formula & space group & functional & remark & energy of mixing from MgCN2 and MgGeN2 in the R-3m structure [meV/atom] \\
\hline
Mg$_{3}$GeC$_{2}$N$_{6}$ & C2/m & GGA-PBEsol & doubtful: the cell and its end members may not have kept one structure & 202.5 \\
Mg$_{3}$Ge$_{2}$CN$_{6}$ & C2/m & r2SCAN meta-GGA & doubtful: the cell and its end members may not have kept one structure & 354.6 \\